First-principles data

ScPtGe (Pnma), (210) surface | r2SCAN | work function: 3.91 eV
OsIr (P-6m2) | r2SCAN | density: 22.51 g/cm³ | energy above competing phases: 44 meV/atom | cohesive energy: 7.59 eV/atom | states at Fermi level: 0.69 per eV per atom
B4As3P (Pmn21) | r2SCAN | bulk modulus: 148 GPa
strontium nickelate (P63cm) | r2SCAN+U | volume: 12.0 Å³/atom
Sc17Co15 (Fm-3m) | r2SCAN | bulk modulus: 93 GPa
Ca6TiO8 (Fm-3m), (211) surface | r2SCAN (remark: on (211), C next to Ca, H to O) | energy of CH4's fragments side by side in r2SCAN: -0.41 eV
Hf5NiSb3 (P63/mcm) | r2SCAN | energy of formation: -0.58 eV/atom
YIr(0 1 0) surface (Cmcm) | r2SCAN | surface energy: 1.19 J/m2
rocksalt barium oxide (Fm-3m) | derived from a search for surface states (r2SCAN) | share of the crystal's semilocal gap that the face keeps: 100 %
Gd5Rh11 (F-43m) | r2SCAN (remark: the magnetic order is undecided) | largest atomic moment: 7.12 μB | magnetisation: 1.44 T | size of the spin polarisation at Fermi level: 13 % | lead of parallel spins over the best other order: 4 meV per magnetic atom
CuIn11W12O48 (Fmmm) | r2SCAN+U | energy of formation: -2.03 eV/atom
Ti3MoTe3O2F16 (P1) | r2SCAN+rVV10 | net moment: 0.00 μB/atom
Sr24MoSi7O8 (Pm) | r2SCAN+rVV10 | density: 4.07 g/cm³ | energy above competing phases: 91 meV/atom | cohesive energy: 4.13 eV/atom
ThGeO (I41/amd) | r2SCAN | energy of formation: -2.43 eV/atom
BaSrBe4N4 (P4/nbm) | r2SCAN+rVV10 | density: 4.20 g/cm³ | energy above competing phases: 0 meV/atom | cohesive energy: 5.12 eV/atom
SnSiO3 (P2/c) | PBEsol | bulk modulus: 40 GPa